Calculated properties

Ga2RuSc4Zn (R-3m) by PBEsol (remark: without LO-TO splitting) -> highest-frequency Γ mode without LO–TO splitting 264 cm-1
HfNiSi2Ta (C2/m) by LDA (remark: doubtful: it includes the strain energy of another functional's geometry) -> ΔEf -0.83 eV per atom
TaMo3 (P4/mmm), V substituting for Mo (site 1 of 4), 1 in 24 by HSE06 -> mean density of states in a window of roughly ±0.4 eV centred on EF 0.437 states/eV per atom
NiTa (P4/nmm), vanadium substitutional on tantalum, 1 of 16 replaced by PBEsol -> substitutional energy 0.35 eV
Ba2As (I4/mmm), (100) surface, 12.3 Å film by HSE06 (remark: doubtful: it includes the strain energy of another functional's geometry) -> γ_surf 0.34 J/m2
Au2In2Sn(0001) slab (P-3m1), slab thickness = 12.8 Å by vdW-DF3-opt2 (remark: doubtful) -> mean density of states in a window of roughly ±0.2 eV centred on EF 0.401 states/eV per atom
AsKLi2 (Pmmn) by PET-MAD-S 1.6 (machine-learned potential) -> ΔEf -0.72 eV per atom
MgPb2S3(100) slab (Immm), slab thickness = 7.9 Å by HSE06 -> γ_surf 0.42 J/m2
Hf9O3Re4 (P63/mmc), neutral antisite hafnium on the rhenium sublattice (next to 6 Hf and 6 Re), supercell size: 32 atoms, reference: pure elements by r2SCAN -> ΔEf 0.38 eV
C3Hf2V (P-3m1), nitrogen substitutional on carbon (next to 3 Hf and 3 V), 1 of 12 replaced by MS-PBEl -> substitutional energy -1.38 eV
Chevrel-phase Mo6NaSe8, neutral molybdenum-site vacancy, supercell size: 30 atoms by LDA -> mean density of states in a window of roughly ±0.4 eV centred on EF 0.514 states/eV per atom
AuCuIn2Sn4 (P3m1), neutral antisite tin on the copper sublattice, supercell size: 32 atoms by optB86b-vdW -> mean density of states in a window of roughly ±0.4 eV centred on EF 0.422 states/eV per atom
Al3Ni2Ru (P-3m1), neutral aluminum-site vacancy (next to 5 Ni and 3 Ru), supercell size: 36 atoms by PBEsol -> mean density of states in a window of roughly ±0.4 eV centred on EF 0.493 states/eV per atom
Ba2LaO7Ti2 (I4/mmm), neutral titanium-site vacancy, supercell size: 24 atoms by PBEsol -> mean density of states in a window of roughly ±0.4 eV centred on EF 0.510 states/eV per atom
Br2S2Zr, neutral zirconium-site vacancy in a sheet, supercell size: 30 atoms, reference: pure elements by r2SCAN+D3(BJ)-ATM (remark: doubtful: it includes the strain energy of another functional's geometry) -> ΔEf 8.26 eV
InGa4P2N2Sb (Cm) by PET-OMat-S (machine-learned potential) -> polycrystalline P-wave velocity 5.198 km s⁻¹, speed of sound (shear waves, polycrystal) 2.968 km s⁻¹, Debye temperature derived from elastic moduli 367.4 K
AlMoRh2(110) slab (P4/mmm), slab thickness = 4.0 Å by v2-sregTM -> work function 4.74 eV
Cd4S2Se2TeZn (C2) by PBEsol -> ΔH_mix relative to Cd4ZnS4Te (Imm2) and Cd4ZnSe4Te (Imm2) 2.579 meV atom⁻¹
W3MoCr2 (P4/mmm), (101) surface, 11.6 Å film by HSEsol -> computed electronic band gap 0.00 eV
Ga4AlAsSb4 (R3m), Cd substituting for Al, 1 in 4 by HSE06 -> substitutional energy 1.06 eV
BaPdCuGa2 (P4/nmm), (110) surface, 4.4 Å film by PBEsol -> work function 2.95 eV
BaMgS2(001) slab (Pnma), slab thickness = 20.7 Å by MACE-MPA-0+D3(BJ) (machine-learned potential) -> γ_surf 0.76 J/m2
CaLa2RuO6 (P21/c) by r2SCAN+D3(BJ) -> maximum spin magnetic moment on a single atom 1.308 μB
Zr2PtPd (Pmn21) by PBEsol -> mean density of states in a window of roughly ±0.4 eV centred on EF 0.792 states/eV per atom, VRH shear modulus G 44.01 GPa, Young's modulus (Voigt–Reuss–Hill average) 121.2 GPa, VRH Poisson's ratio 0.377, polycrystalline P-wave velocity 4.543 km s⁻¹, speed of sound (shear waves, polycrystal) 2.017 km s⁻¹
Rh3Ru3Ta2 (Pm) by rVV10 -> computed electronic band gap 0.00 eV
CdZn2SeTe2 (I-4m2) by HSE06 -> computed minimum vertical band gap 1.686 eV
CoCsS3Yb (Cmcm) by PBEsol (remark: doubtful) -> mean density of states in a window of roughly ±0.4 eV centred on EF 0.638 states/eV per atom, electron spin polarization in an energy window around EF -2.39 %
BiIn2IrO8(010) slab (Cmmm), slab thickness = 3.5 Å by r2SCAN+rVV10 (remark: not the ground state) -> magnetization M 0.17 μB/atom
AlN (F-43m) by PBEsol -> a-axis length 4.378 angstrom [expt.: a = 4.38 Å (zincblende, 298 K)]
Mo5Se8Te2, Sc substituting for Mo (site 4 of 5) in a sheet, 10% Sc by HSE06 (remark: doubtful) -> work function 5.35 eV
CoTi4Zn3(110) slab (P4/mmm), slab thickness = 10.7 Å by PBEsol -> computed electronic band gap 0.00 eV
C6MoNbW4 (P-6m2), neutral tungsten-site vacancy (site 2 of 2), supercell size: 48 atoms by r2SCAN -> mean outward displacement of first-shell atoms from the defect site 0.104 angstrom, largest displacement magnitude among host-lattice atoms 0.133 angstrom